1. (11-20)-oriented trigonal ordered InP0.5Sb0.5 surface (P3m1), 6.6 Å thick film: GGA-PBE EA 4.33 eV
2. GaPO4 (I-4), (100) surface, 4.9 Å film: HSE06@PBE EA 4.69 eV
3. (100)-oriented tetragonal ordered Al0.4Ga0.6P surface (I-4m2), 7.8 Å thick film: GGA-PBE EA 4.20 eV
4. monoclinic ordered MoS0.5Se1.5 (P2/m), isolated sheet, N = 3 layers: vdW-DF-cx (remark: doubtful) EA 4.11 eV
5. GaSb, (110) film, about 9 Å thick, with P for the outermost Sb: GGA-PBEsol EA 4.53 eV
6. (100)-oriented orthorhombic ordered SrCaSi0.5Ge0.5 surface (Pmn21), 9.8 Å thick film: r2SCAN+rVV10 EA 2.60 eV
7. (11-20)-oriented rhombohedral ordered AlP0.5As0.25Sb0.25 surface (R3m), 6.1 Å thick film: HSE (remark: doubtful: the step to a band edge, which was taken from another method's bands, may not hold here) EA 4.88 eV
8. monoclinic InTeI (P21/c), isolated sheet, N = 2 layers: r2SCAN+D3(BJ) EA 4.53 eV
9. (11-20)-oriented rhombohedral ordered AlAs0.25Sb0.75 surface (R3m), 4.3 Å thick film: HSE EA 3.49 eV
10. HgZnSSe (P3m1), (11-20) surface, 10.1 Å film: RPBE EA 4.16 eV
11. (0001)-oriented hexagonal Ba3GaN3 surface (P63/m), 11.4 Å thick film: GGA-PBEsol EA 2.25 eV
12. Lu4S5O (C2), (100) surface, 19.6 Å film: r²SCAN EA 2.93 eV
13. Bi2PV3C6, isolated sheet: HSEsol (remark: doubtful) EA 5.59 eV
14. (11-20)-oriented trigonal MgHgZnTe3 surface (P3m1), 4.5 Å thick film: GGA-PBE EA 2.98 eV
15. (11-20)-oriented rhombohedral NaTaN2 surface (R-3m), 4.7 Å thick film: HSE06@PBE EA 2.59 eV
16. (110)-oriented cubic CaH2 surface (Fm-3m), 5.7 Å thick film: LDA EA 2.17 eV